[r2SCAN] CaIrO3-type magnesium metasilicate, -1% biaxial strain parallel to (001): median energy of the optical transitions = 14.66 eV, energy relative to the unstrained cell = 3.091 meV/atom, mean in-plane stress, positive in tension = -5.679 GPa
[HSE06+BSE] HgBrI [Cmc21], at 4 GPa: median energy of the optical transitions = 5.054 eV
[PBEsol] tetragonal indium monoselenide [P4_12_12, No. 92]: median energy of the optical transitions = 3.400 eV
[GAM] orthorhombic Mg3HgSe2Te2 [Amm2, No. 38]: median energy of the optical transitions = 4.831 eV
[r2SCAN] orthorhombic-II hafnium oxide, uniaxial strain ∥ [010]: +1%: median energy of the optical transitions = 9.461 eV, energy relative to the unstrained cell = 0.875 meV/atom, uniaxial stress, positive in tension = 2.910 GPa
[PBEsol] BaZrF6 [Fm-3m], -1.5% biaxial strain in the (110) plane: median energy of the optical transitions = 11.63 eV, energy relative to the unstrained cell = 2.925 meV/atom, mean in-plane stress, positive in tension = -1.093 GPa
[mBEEF] monoclinic Cs2Al2Se3S [Pm, No. 6]: median energy of the optical transitions = 7.369 eV
[r2SCAN] Pb3Te2Br2 [C2/m], -1.5% biaxial strain in the (001) plane: median energy of the optical transitions = 3.341 eV, energy relative to the unstrained cell = 3.000 meV/atom, mean in-plane stress, positive in tension = -0.820 GPa
[PBEsol] orthorhombic Y2Ga4ScAlN8 [Amm2, No. 38], uniaxial ε_[001] = -3%, ε_⊥ = 0: median energy of the optical transitions = 5.923 eV, energy relative to the unstrained cell = 5.740 meV/atom, uniaxial stress, positive in tension = -4.436 GPa
[r2SCAN] trigonal Na2TeF6 [P-31m, No. 162], P-31m-ordered, unlike-pair fraction 67%: median energy of the optical transitions = 8.894 eV, energy relative to the P312 order = -27.59 meV/atom
[v2-sregTM] orthorhombic zinc silicon nitride: median energy of the optical transitions = 8.798 eV
[TM] SbTeBr [P3m1], on the lattice of SbSeBr: median energy of the optical transitions = 3.188 eV
[HSE06+BSE] rhombohedral H4GeNI3 [R3, No. 146]: median energy of the optical transitions = 4.227 eV
[r²SCAN+rVV10] cubic silver tetracyanoborate [P-43m, No. 215], -1.6% biaxial strain parallel to (001): median energy of the optical transitions = 8.271 eV
[r2SCAN] cubic Cs2RbAsF6 [Fm-3m, No. 225]: median energy of the optical transitions = 12.34 eV
[MS1] orthorhombic MgGa2SnN4 [Fmm2, No. 42]: median energy of the optical transitions = 6.898 eV